Calculated properties

| Compound | Symmetry | Method | Remark | Adsorption energy of H less that of CH3 by r2SCAN [eV] |
|---|---|---|---|---|
| hexagonal Cu5Si | P-62m | r2SCAN | −0.87 eV on another face | -1.14 |